- TaYO$_4$ [I4$_1$md, tetragonal], (110)-oriented surface, 7.3 Å film: HSE06 surface energy 0.91 J/m²
- Nb$_2$CN [P$\bar{6}$m2, hexagonal], (11$\bar{2}$0)-oriented surface, 7.5 Å film: r2SCAN surface energy 3.08 J/m²
- Pd$_6$Ca$_2$As$_3$ [P$\bar{6}$2m, hexagonal], (10$\bar{1}$0)-oriented surface, 12.6 Å film: r2SCAN+SOC (remark: doubtful: it includes the strain energy of another functional's geometry) surface energy 0.91 J/m²
- Al$_6$Ni$_2$Co$_3$Rh [C2/m, monoclinic], (001)-oriented surface, 6.1 Å film: CHGNet 0.3.0 (machine-learned potential) surface energy 1.20 J/m²